Calculated properties

| compound | symmetry | experiment | theory | theoretical minimum direct band gap [eV] |
|---|---|---|---|---|
| chalcopyrite CuGaSe$_2$ | I$\bar{4}$2d | band gap 1.7 eV (chalcopyrite) | PBE0 | 2.031 |